When a Zn atom (neighbours O at 1.92, 1.93 and 2.04 Å; H at 1.69 Å; nearest metal In at 2.76 Å; 1.69 Å from the defect) at an O vacancy holding one H (charge +1; as H on metal; the missing O was bonded to 1 In, 1 Ga and 1 Zn; nearest metals Zn at 1.9 Å, In at 2.2 Å, In at 3.0 Å, Zn at 3.1 Å and Zn at 3.1 Å) in amorphous In-Ga-Zn-O (In:Ga:Zn = 2:1:3) is calculated with r²SCAN (remark: such values missed their lab check; a learned potential made the glass; includes a lasting rearrangement of the glass), the QCC C_Q for Zn-67 is 15.5 MHz and the asymmetry ηQ of the quadrupole coupling tensor is 0.72.